At the DFT-r2SCAN level, an O atom (bonded to 2 In and 2 Zn; 3.75 Å from the defect) at interstitial H (charge -1; as H on metal; nearest metals Ga at 1.6 Å, Zn at 1.8 Å, Ga at 2.9 Å, Ga at 3.2 Å and In at 3.4 Å) in a-InGaZnO (In:Ga:Zn = 3:2:1) (remark: not checked against measurements; a learned potential made the glass; usually not the lowest form at this charge; without the cell's charged background, about 0.2 eV higher per unit of positive charge; with the core hole its sign may differ) shows an O 1s binding energy shift without final-state effects, relative to the O average in the defect-free film of -0.03 eV and an initial-state O 1s core-level binding energy shift relative to the same atom in the defect-free structure of -0.07 eV.

At the DFT-r2SCAN level, a free-standing 1.13 nm thick (110) film of Al (#225) (8-layer slab at 300 K, current in the [1-10] direction, from site projections within atomic spheres) shows a relative contribution of atomic layer 7 from the top to the ballistic conductance of 11.8 % and a relative contribution of atomic layer 8 from the top to the ballistic conductance of 14.8 %.

According to DFT-r2SCAN, an O atom (bonded to 1 In, 2 Ga and 1 Zn; 2.79 Å from the defect) at an O vacancy (charge +2; the missing O was bonded to 1 In and 2 Ga; nearest metals Ga at 2.3 Å, Ga at 2.4 Å, In at 2.6 Å, Zn at 2.8 Å and Ga at 3.1 Å) in amorphous In-Ga-Zn oxide (In:Ga:Zn = 2:3:1) (remark: such values missed their lab check; a learned potential made the glass; includes a lasting rearrangement of the glass) has a ¹⁷O QCC (C_Q) of -1.96 MHz and a quadrupolar asymmetry parameter η_Q of 0.77.

At the DFT-PBEsol level, Sb_Si at the coincidence-site-lattice interface between Si-terminated NiSi2(111) and N-terminated TiN(111) (A = 0.88 nm² per solute, coincidence lattice of 7:12 surface meshes, azimuthal rotation 10.9°, TiN strained by -2.8% and -2.8%) (remark: the same calculation in r2SCAN missed its lab check; an idealized interface, with no sites tried inside the TiN; the fracture surfaces are metastable; the conductor would break within itself first) shows a Rice-Wang change in work of separation per solute atom, solute on the TiN fracture surface (negative if embrittling) of -2.01 eV.

At the DFT-PBEsol level, polar Pca2₁ ZrO2 containing Mg on 6.25% of cation sites together with compensating O-site vacancies on 3.12% of O sites ((111)-oriented film at 0% epitaxial strain, biaxial, one Zr30Mg2O62 special quasirandom structure, uniform switching through the t-phase) (remark: the same calculation in r2SCAN+rVV10 missed its lab check; the tetragonal structure is distorted; real films switch at far lower fields) shows a theoretical intrinsic coercivity from the steepest slope of the polarization-reversal path, forward of 6.8 MV/cm and an intrinsic switching field from the maximum slope of the energy path, backward of 5.8 MV/cm.

At the DD-RSH-CAM level, sodium at an interstitial site in distorted-rutile NbO2 (#88) (remark: a lower state may be missing; this method missed its lab check) shows a maximum stable charge state, q_max of 1 e and a lower end of the stable charge-state range of 0.00 e.

According to optB88-vdW//rev-vdW-DF2, CHCHCHC* → CCHCHC* + H* on the Si-terminated (10-11) surface of hexagonal MoSi2 (remark: not checked against measurements) has an energy change of the surface reaction, each species adsorbed on its own of 0.04 eV.

According to RPBE//rev-vdW-DF2, the CH3OH* → CH3O* + H* step on the (211) facet of Rh precovered with 1.7 hfac per nm² (1.78 nm² cell, hfac: hexafluoroacetylacetonate) (remark: not checked against measurements; the layer has a lower arrangement that the search missed; the search may have missed a lower arrangement of the layer) has an energy change of the surface reaction, each species adsorbed on its own of -0.17 eV.

According to harmonic transition-state theory on RPBE//rev-vdW-DF2, the elementary step SiH(CH3)3* → SiH(CH3)2* + CH3* on Mo(110) at an O precoverage of 10.7 nm⁻² (1.12 nm² surface supercell) (remark: the layer has a lower arrangement that the search missed; a lower path, on which other bonds change too, may exist; may be too fast, as any rise to the separated fragments isn't counted; further bonds break past the saddle) has a 200 °C forward rate constant, log10(k/s⁻¹) of -12.6, a 300 °C forward rate constant, log10(k/s⁻¹) of -8.4, a 400 °C forward rate constant, log10(k/s⁻¹) of -5.4 and a log10 of the reactive sticking coefficient at 300 °C, neglecting site blocking by the layer of -24.3.

According to PBEsol on HSE06 geometries, the nitrogen-hydrogen pair (N_{O}–H_{i}) in cubic Y2O3 (charge -1, spin 1/2, about C1 symmetry, nucleus: Y with 6 O at 2.24 to 2.39 Å, 3.75 Å from the atom with the most spin) (remark: this charge is never the stable one) has a spin-up minus spin-down electron count in the atom's Voronoi cell of 0.132 electrons.

At the B3LYP-D4/C-PCM level, the first transition state in the aqueous cleavage of the In-O bond of [In(OH)3-OSi(OH)3]⁻ (a cluster model of a silicate of In) by HF2⁻ (3 further explicit waters, etchant at 1 mol/L, a path on which the metal first binds the new group; at this point: In-F forms) (remark: continuum solvation is poor at so high a charge) shows an imag. freq. (abs. value) of 65 1/cm.

At the TASK on r2SCAN+rVV10 geometries level, a shorted capacitor of polar (Pca21) Hf0.5Zr0.5O2 (111) between Rh(111) electrodes (6 cation planes thick, ordered alloy, fcc Rh strained to fit the film, abrupt single-domain model, polarization counted from cubic fluorite, with 1 O added for each outermost cation at its top interface, polarized away from the top interface) (remark: not checked against measurements) shows a Φ_n(top interface) − Φ_n(stoichiometric top interface) of 0.90 eV.